First-principles data

* LaGaSi (space group P63/mmc): r²SCAN ħω_p 2.96 eV, r.m.s. Fermi speed 5.52 ×10⁵ m/s, λ × ρ_0 32.3 ×10⁻¹⁶ Ω m², lowest plasma frequency ω_p 2.53 eV, maximum Drude plasma frequency 3.16 eV, product of bulk resistivity and mean free path (ρ_0λ) along the optimal axis 28.9 ×10⁻¹⁶ Ω m²
* trigonal Ga6RuSr2 (space group P-3m1): r²SCAN ħω_p 3.39 eV, r.m.s. Fermi speed 5.47 ×10⁵ m/s, λ × ρ_0 25.0 ×10⁻¹⁶ Ω m², lowest plasma frequency ω_p 3.19 eV, maximum Drude plasma frequency 3.76 eV, product of bulk resistivity and mean free path (ρ_0λ) along the optimal axis 20.6 ×10⁻¹⁶ Ω m²